First-principles data

At the PBE level, AgIn2 (space group P6/mmm, #191) shows a mean carrier speed at the Fermi energy of 11.29 10⁵ m/s.

According to LDA, L12 PtNi3 (space group Pm-3m) (at 8 GPa) (remark: doubtful) has a mean carrier speed at the Fermi energy of 2.221 10⁵ m/s.

According to PBE+SOC, TaW2Re (space group F-43m) has a mean carrier speed at the Fermi energy of 4.522 10⁵ m/s.

According to PBE, Zr2SiGe (space group Pmmm, #47) (remark: doubtful) has a mean carrier speed at the Fermi energy of 3.826 10⁵ m/s.

According to PBEsol, LiErSe2 (space group R-3m, #166) has a mean carrier speed at the Fermi energy of 0.885 10⁵ m/s and a maximum local spin moment of 2.722 μB.

At the r²SCAN level, HgAl3 (space group P-6m2, #187) (remark: doubtful) shows a mean carrier speed at the Fermi energy of 11.40 10⁵ m/s.

According to SCAN, B2 WMo (space group Pm-3m, #221) (remark: doubtful) has a mean carrier speed at the Fermi energy of 6.327 10⁵ m/s.

At the PBE level, Ru2GeSi (space group P4/mmm) (remark: doubtful) shows a mean carrier speed at the Fermi energy of 7.765 10⁵ m/s.

At the PBE level, Mn2SeTe (space group P3m1, #156) (keeping the Zn2SeTe lattice) shows a mean carrier speed at the Fermi energy of 1.718 10⁵ m/s and a maximum local spin moment of 4.164 μB.

At the rSCAN level, CeGa2 (space group P6/mmm, #191) shows a mean carrier speed at the Fermi energy of 1.071 10⁵ m/s and a maximum local spin moment of 0.534 μB.

According to LDA, ZrN (space group P63/mmc, #194) (-0.5% biaxial strain parallel to (0001)) (remark: doubtful) has a mean carrier speed at the Fermi energy of 4.645 10⁵ m/s.

According to PBE, ZrTiN2 (space group P-6m2, #187) (remark: doubtful) has a mean carrier speed at the Fermi energy of 4.092 10⁵ m/s.

At the PBEsol level, FeCoPt (space group P3m1, #156) shows a mean carrier speed at the Fermi energy of 2.716 10⁵ m/s and a maximum local spin moment of 2.691 μB.

According to LAK, Ru3Co (space group Pmm2) (remark: doubtful) has a mean carrier speed at the Fermi energy of 3.594 10⁵ m/s.

At the PBEsol level, NiZnIn2 (space group P-3m1, #164) (remark: doubtful) shows a mean carrier speed at the Fermi energy of 7.903 10⁵ m/s.

At the PBEsol level, HgInO2 (space group P4mm, #99) (remark: doubtful) shows a mean carrier speed at the Fermi energy of 4.522 10⁵ m/s.

According to rVV10, AgAl (space group R-3m, #166) (remark: doubtful) has a mean carrier speed at the Fermi energy of 8.552 10⁵ m/s.

According to PBEsol, ZrTiSi2 (space group Cmmm, #65) (remark: doubtful) has a mean carrier speed at the Fermi energy of 4.067 10⁵ m/s.

According to PBEsol, CdGeBi2 (space group P-4m2, #115) (remark: doubtful) has a mean carrier speed at the Fermi energy of 5.974 10⁵ m/s.

At the PBE level, HfMoN2 (space group P-3m1, #164) (-2% biaxial strain parallel to (11-20)) (remark: doubtful) shows a mean carrier speed at the Fermi energy of 3.353 10⁵ m/s.

At the r²SCAN level, NbMo2 (space group P-3m1, #164) (remark: doubtful) shows a mean carrier speed at the Fermi energy of 7.661 10⁵ m/s.

According to PBEsol, TiCo (space group Pm-3m, #221) (P = 8 GPa) has a mean carrier speed at the Fermi energy of 3.364 10⁵ m/s.

According to PBE, LuIn3 (space group Pm-3m, #221) has a mean carrier speed at the Fermi energy of 7.892 10⁵ m/s, a Voigt–Reuss–Hill shear modulus of 23.60 GPa, a Hill-averaged Young's modulus of 61.94 GPa, a single-crystal elastic constant C11 of 83.24 GPa, a single-crystal elastic constant C12 of 40.79 GPa and a single-crystal elastic constant C44 of 25.34 GPa.

At the r²SCAN level, CoNiGeSi (space group Pmm2) (-3% biaxial strain in the (100) plane) shows a mean carrier speed at the Fermi energy of 3.272 10⁵ m/s, a strain energy of 10.78 meV per atom and a mean in-plane normal stress in the tension-positive convention of -5.077 GPa.

According to rVV10, Pt3Li (space group Pm-3m, #221) (remark: doubtful) has a mean carrier speed at the Fermi energy of 4.731 10⁵ m/s.

At the PBEsol level, AgCu2Al (space group P-6m2) shows a mean carrier speed at the Fermi energy of 9.485 10⁵ m/s, a directionally averaged bare plasma frequency of 6.580 eV, a Drude ħω_p (ab-plane component) of 6.311 eV, a c-axis Drude plasma frequency of 7.087 eV, a ⟨ρλ⟩ (orientational average) of 11.93 10⁻¹⁶ Ω m² and a ρλ perpendicular to the c-axis of 12.03 10⁻¹⁶ Ω m².

According to PBEsol, HgZrNSb (space group P3m1, #156) (keeping the HgTiNSb lattice) has a mean carrier speed at the Fermi energy of 2.756 10⁵ m/s.

According to WC, HgZn2Sn (space group F-43m, #216) (P = 2 GPa) has a mean carrier speed at the Fermi energy of 11.55 10⁵ m/s.

At the r²SCAN level, Ag (space group Fm-3m) shows a mean carrier speed at the Fermi energy of 14.71 10⁵ m/s, a Voigt–Reuss–Hill shear modulus of 29.31 GPa, a Hill-averaged Young's modulus of 80.32 GPa, a single-crystal elastic constant C11 of 123.9 GPa, a single-crystal elastic constant C12 of 92.91 GPa and a single-crystal elastic constant C44 of 44.83 GPa. Experimentally, Ag (Fm-3m) has a shear modulus of 28 GPa (approximate), a Young's modulus of 75 GPa (293 K), a C11 of 124 GPa (fcc, 298 K), a C12 of 90.7 GPa (single crystal) and a C44 of 46.12 GPa (fcc, single crystal, 300 K).

At the PBEsol level, CuSiSb2 (space group P4/mmm, #123) (P = 2 GPa) (remark: doubtful) shows a mean carrier speed at the Fermi energy of 10.13 10⁵ m/s.

At the LDA level, L12 YAl3 (space group Pm-3m, #221) (remark: doubtful) shows a mean carrier speed at the Fermi energy of 8.113 10⁵ m/s.

According to PBE, YC2 (space group P6/mmm) (remark: doubtful) has a mean carrier speed at the Fermi energy of 6.439 10⁵ m/s.